Computed values

neutral loss of NH3 on electron ionization of gaseous TiF3(NH3) (products: TiF3⁺ + NH3 + 2 e⁻) by r2SCAN-D4//ωB97X-D3(BJ) (remark: not checked against measurements) -> thermochemical threshold energy at 0 K 9.90 eV